Computed values

compound	space group	system	theory	remark	result
Co3Ag2Al3	No. 5	neutral Al antisite on the Ag site (Al_Ag) (next to 2 Ag, 5 Al and 5 Co), periodic cell with 32 atoms	PBEsol+DMFT	-	largest local d moment surviving at long times in the paramagnet 1.002 μB; largest unscreened (instantaneous) d-shell local moment 1.594 μB
SrRhPdP2	No. 119	-	MACE-MPA-0 (machine-learned potential)	-	elastic tensor component C44 51.94 GPa; ν (Hill average) 0.334; aggregate compressional wave velocity VP 4.676 km s⁻¹; transverse sound velocity vt of the polycrystalline aggregate 2.335 km s⁻¹; Debye temperature (elastic) 300.8 K
ScAg8	No. 139	(110) face, 18.3 Å slab	BLYP	-	E_vac − EF 3.69 eV
Zr3Au2Al	No. 227	Ti at the Zr position (Ti_Zr), 1 out of 12	HISS	-	calculated HOMO-LUMO gap 0.000 eV
VW4CN4	No. 156	-	BLYP	-	mean density of states in a window of roughly ±0.4 eV centred on EF 0.413 states/eV per atom
V2W3N5	No. 187	Ti at the vanadium position (Ti_V), 1 out of 8	r²SCAN	doubtful: the cells may differ in a second way, such as a distortion that only some of them made, so their differences needn't come from the stated change	mean density of states in a window of roughly ±0.4 eV centred on EF 0.338 states/eV per atom
Y2CN2O2	P63/mmc	neutral C vacancy, 42-atom cell	RS-DDH	doubtful	calculated largest spacing between adjacent energy levels near the Fermi level 3.149 eV
PtAu15	No. 187	-	SevenNet-0 (machine-learned potential)	-	formation energy per atom 0.01 eV/atom